First-principles data

LAK ΔSCF on r2SCAN geometries run on amorphous In-Ga-Zn oxide (In:Ga:Zn = 4:1:1), O atom (of a hydroxyl; neighbours Zn at 2.05 Å (which has 4 O), In at 2.16 Å (6 O), In at 2.16 Å (6 O); H at 1.015 Å; 1.01 Å from the defect) at interstitial H (charge +1; as a hydroxyl; nearest metals Zn at 2.2 Å, Zn at 2.3 Å, In at 2.7 Å, In at 2.7 Å and In at 2.8 Å) (remark: a learned potential made the glass; includes a lasting rearrangement of the glass; without the cell's charged background, about 0.2 eV higher per unit of positive charge) finished: ΔBE(O 1s) relative to the O mean in the defect-free film = 1.33 eV
r2SCAN ΔSCF on HSE06 geometries run on Al0.25Ga0.75N(0001) with an overlayer of Al2O3, O atom (bonded to 2 Al at 1.69 to 1.73 Å with an angle of 120°; 3.4 Å from the defect's centre; 4.9 Å into the amorphous Al2O3 from the interface at the Ga face (0001) of Al0.25Ga0.75N) at an O vacancy (charge 0; 3.9 Å into the amorphous Al2O3 from the interface at the N face (000-1) of Al0.25Ga0.75N) in a stack (remark: atoms' shifts narrowly missed their lab check; one small model of the interface; the glass has partly ordered) finished: EB − ⟨EB⟩ for O 1s (average taken inside the amorphous Al2O3 without the defect) = -1.38 eV
RPBE ΔSCF on r2SCAN+rVV10 geometries run on pristine (001) facet of C54-type TiSi2, O atom (bonded to H and C, and to Ti of the surface) of intact adsorbed MeOH, adsorbed at an areal density of 0.64/nm² (remark: not checked against measurements; the thin slab distorts; the surface is metastable, as it has a lower form) finished: core-level O 1s binding-energy shift (relative to O bonded to H and C in gaseous MeOH, after adding the adsorbate-free surface's work function) = -1.22 eV
r2SCAN ΔSCF on HSE06 geometries run on monoclinic HfO2(001) on amorphous SiO2, O atom (bonded to 2 Hf at 1.93 to 1.96 Å with an angle of 121°; 5.2 Å from the defect's centre; 0.3 Å into the monoclinic HfO2 from the interface) at interstitial H (charge -1; 1.3 Å into the amorphous SiO2 from the interface) in a stack (remark: atoms' shifts narrowly missed their lab check; one small model of the interface) finished: O 1s XPS peak shift on the binding-energy scale, measured from the mean position inside the defect-free monoclinic-phase HfO2 = -1.02 eV
r2SCAN ΔSCF run on cubic Y2O3 (Ia-3), Ge on Y's site, charge +1, on the Y site with 6 O at 2.25 to 2.33 Å, atom: O with 1 Ge at 1.82 Å and 3 Y at 2.50 to 2.55 Å, 1.8 Å from the defect (remark: such values missed their lab check) finished: O 1s BE shift vs. pristine crystal = 1.22 eV, initial-state contribution to the O 1s core-level shift relative to the perfect crystal = 1.26 eV, final-state term of the O 1s CLS (referenced to the defect-free bulk) = -0.04 eV
HSE06 ΔSCF on r2SCAN geometries run on amorphous InGaZnO4 generated with a cooling rate of 270 K/ps, O atom (of a hydroxyl; neighbours Ga at 2.05 Å (which has 5 O), Ga at 2.10 Å (5 O), Zn at 2.18 Å (4 O); H at 0.966 Å; 0.97 Å from the defect) at interstitial H (charge -1; as a hydroxyl; nearest metals Ga at 2.5 Å, Ga at 2.6 Å, Zn at 2.6 Å, Ga at 2.8 Å and Zn at 2.9 Å) (remark: a learned potential made the glass; it may ionize in a larger cell; metals trap two of the electrons, and in HSE06 such forms are almost never as stable as charge +1; without the cell's charged background, about 0.2 eV higher per unit of positive charge) finished: ΔBE(O 1s) relative to the O mean in the defect-free film = 1.86 eV
r2SCAN ΔSCF run on a-InGaZnO (In:Ga:Zn = 1:1:4), O atom (neighbours Ga at 1.84 Å (which has 3 O), Ga at 1.89 Å (4 O), In at 2.14 Å (2 O); 3.08 Å from the defect) at an O vacancy holding one H (charge -1; as H on metal; the missing O was bonded to 1 Ga and 2 Zn; nearest metals Ga at 1.9 Å, Zn at 2.0 Å, Zn at 2.5 Å, Zn at 3.5 Å and Zn at 3.6 Å) (remark: not checked against measurements; a learned potential made the glass; metals trap two of the electrons, and in HSE06 such forms are almost never as stable as charge +1; includes a lasting rearrangement of the glass; without the cell's charged background, about 0.2 eV higher per unit of positive charge) finished: ΔBE(O 1s) relative to the O mean in the defect-free film = 0.37 eV
r2SCAN ΔSCF run on a-Al2O3 with Mo(110) top and bottom electrodes, O atom (bonded to 3 Al at 1.76 to 1.82 Å; 4.9 Å into the amorphous Al2O3 from the electrode's outer plane) in a stack (remark: atoms' shifts narrowly missed their lab check; one small model of the interface; the stack has a lower, rebuilt form; the shift's zero is unsure by a few tenths of an eV) finished: O 1s BE shift (reference: mean peak position in amorphous Al2O3, 3–5.5 Å from the metal) = 0.63 eV